With r2SCAN + Landauer transport, we obtain for Cu at the symmetric tilt GB in hcp Ru with boundary plane (101̄1) and tilt axis [12̄10] (substitutional solute on the Ru site, 1.52 atoms nm⁻²) (remark: this method missed its lab check on pure metals' clean boundaries; may not be converged) an excess specific resistance relative to the clean boundary of 0.137 fΩ m², a specific resistance of 0.421 fΩ m², an average probability of electron reflection of 40.6 % and a Landauer–Büttiker conductance per unit area of 0.9647 ×10¹⁵ S/m².
With r2SCAN + Landauer transport, we obtain for interstitial O at the asymmetric 52.2° grain boundary (3 -4 0)/(2 -11 10) (Σ75) in fcc Cu (site ranked 13 of 96 from the most stable by a learned potential, 1.04 solute atoms per nm²) (remark: this method missed its lab check on pure metals' clean boundaries; may depend on the cell's size; may not be converged) an excess specific resistance relative to the clean boundary of 0.111 fΩ m², a specific resistance of 0.307 fΩ m², an average probability of electron reflection of 26.4 % and a Landauer–Büttiker conductance per unit area of 0.8600 ×10¹⁵ S/m².
Calculations on Ta at the Σ3 (110) twist grain boundary in bcc Mo (substituting for Mo, 4.75 solute atoms per nm²) with LAK + Landauer transport (remark: the same calculation in r2SCAN missed its lab check on pure metals' clean boundaries; the solute hardly binds there; the solute's site lies off the boundary plane; may not be converged) yield an excess specific resistance relative to the clean boundary of 0.118 fΩ m², a specific resistance of 0.910 fΩ m², an average probability of electron reflection of 50.3 % and a Landauer–Büttiker conductance per unit area of 0.5528 ×10¹⁵ S/m².